Calculated properties

Task: estimate the r2SCAN+rVV10 result for Ca-substituted polar orthorhombic ZrO2 with Ca on 3.12% of cation sites and 1.56% of the O sites vacant to compensate it ((001) film at -3% biaxial strain, one quasi-random Zr31CaO63 cell, lowest unconstrained path found for polarization reversal in 32 formula units) (remark: not checked against measurements; the path passes a structure below both polar states).
Answer: polarization switching barrier 21.3 meV per formula unit

Task: estimate the r²SCAN result for wurtzite AlN with Mg on 12.5% of the cation sites and Hf on 12.5% of the cation sites (stress-free, one quasi-random Al36Mg6Hf6N48 cell, uniform polarization reversal through the layered hexagonal structure) (remark: not checked against measurements).
Answer: polarization switching barrier 125.4 meV per formula unit, energy of the switched state referenced to the as-built state, dopants staying on the same sites -6.3 meV per formula unit and ½ΔP on switching, c-axis component 119.0 μC/cm2

Task: estimate the GGA-PBEsol result for Gd-substituted polar orthorhombic ZrO2 with Gd on 6.25% of cation sites and 1.56% of the O sites vacant to compensate it ((111) film at 0% biaxial strain, one quasi-random Zr30Gd2O63 cell, uniform polarization reversal through the tetragonal structure) (remark: not checked against measurements).
Answer: polarization switching barrier 28.3 meV per formula unit, energy of the switched state referenced to the as-built state, dopants staying on the same sites 14.3 meV per formula unit and ½ΔP on switching, c-axis component 48.6 μC/cm2

Q: What does r²SCAN give for yttrium-doped wurtzite AlN (16.7% of cation sites) with dopants filling consecutive basal planes in turn (stress-free, Al40Y8N48 cell, uniform polarization reversal through the layered hexagonal structure) (remark: not checked against measurements)?
A: The polarization switching barrier is 247.0 meV per formula unit and the energy of the switched state referenced to the as-built state, dopants staying on the same sites is -0.1 meV per formula unit.

Task: estimate the GGA-PBEsol result for AlN (wurtzite), Zn content 25% and V content 12.5% of cation sites (stress-free, one quasi-random Al30Zn12V6N48 cell, lowest unconstrained path found for polarization reversal in 48 formula units) (remark: not checked against measurements).
Answer: polarization switching barrier 65.2 meV per formula unit

Task: estimate the r2SCAN+rVV10 result for wurtzite AlN with Dy on 8.33% of the cation sites (stress-free, one quasi-random Al44Dy4N48 cell, lowest unconstrained path found for polarization reversal in 48 formula units) (remark: not checked against measurements).
Answer: polarization switching barrier 73.4 meV per formula unit

Q: What does r2SCAN+rVV10 give for polar orthorhombic (Pca21) HfO2 with V on 12.5% of the cation sites and compensating vacancies on 3.12% of the cation sites (stress-free, one quasi-random Hf27V4O64 cell, uniform polarization reversal with oxygen crossing the cation planes, through Pbcm) (remark: not checked against measurements)?
A: The polarization switching barrier is 152.3 meV per formula unit, the energy of the switched state referenced to the as-built state, dopants staying on the same sites is 4.7 meV per formula unit and the ½ΔP on switching, c-axis component is 80.6 μC/cm2.

Task: estimate the r²SCAN result for 50% Zr-substituted polar orthorhombic HfO2 (Pca21) with layer-by-layer dopant filling of adjacent cation planes normal to b (stress-free, Hf16Zr16O64 cell, lowest unconstrained path found for polarization reversal in 32 formula units) (remark: not checked against measurements).
Answer: polarization switching barrier 63.5 meV per formula unit

Task: estimate the HSE06 on r2SCAN+rVV10 geometries result for Mg-substituted polar orthorhombic ZrO2 with Mg on 3.12% of cation sites and 1.56% of the O sites vacant to compensate it ((001) film at -3% biaxial strain, one quasi-random Zr31MgO63 cell, uniform polarization reversal with oxygen crossing the cation planes, through Pbcm) (remark: not checked against measurements).
Answer: polarization switching barrier 111.3 meV per formula unit

Task: estimate the GGA-PBEsol result for Ba-substituted polar orthorhombic HfO2 with Ba on 3.12% of cation sites and 1.56% of the O sites vacant to compensate it ((111) film at -2% biaxial strain, one quasi-random Hf31BaO63 cell, lowest unconstrained path found for polarization reversal in 32 formula units) (remark: not checked against measurements).
Answer: polarization switching barrier 26.7 meV per formula unit

Q: What does r²SCAN give for wurtzite Al0.75Sc0.25N:Hf with 12.5% cation-site substitution and 4.17% of cation sites vacant for charge compensation (stress-free, one quasi-random Al28Sc12Hf6N48 cell, uniform polarization reversal through the layered hexagonal structure) (remark: not checked against measurements)?
A: The polarization switching barrier is 76.4 meV per formula unit, the energy of the switched state referenced to the as-built state, dopants staying on the same sites is 24.5 meV per formula unit and the ½ΔP on switching, c-axis component is 91.4 μC/cm2.

Task: estimate the HSE06 on r2SCAN+rVV10 geometries result for w-Al0.75Sc0.25N:Ga with Ga at 8.33% of cation sites ((0001) film at -3% biaxial strain, one quasi-random Al32Sc12Ga4N48 cell, uniform polarization reversal through the layered hexagonal structure) (remark: not checked against measurements).
Answer: polarization switching barrier 548.5 meV per formula unit